Calculated properties

crystal & space group & case & theory & remark & magnetic moment per atom [Bohr magnetons per atom] \\
\hline
MoSe4V & P-6m2 & - & HSE06 hybrid DFT & - & 0.17 \\
I6VZr & P-31m & at p = 8 GPa & DFT-LDA & not the ground state & 0.22 \\
Fe2Gd2Mn & Immm & - & v2-sregTM & doubtful: the cells may be in different spin or electronic states, so their differences needn't come from the stated change & 2.18 \\
NiPSi & F-43m & at the lattice parameters of NiAlP & DFT-LDA & - & 0.00 \\